{"compound": "orthorhombic IrPtSi2", "space_group": "Pmn21", "method": "SevenNet-l3i5 (machine-learned potential)", "energy of formation [eV per atom]": -0.7}
{"compound": "trigonal CsSnSb", "space_group": "P3m1", "method": "PBEsol", "energy of formation [eV per atom]": -0.4}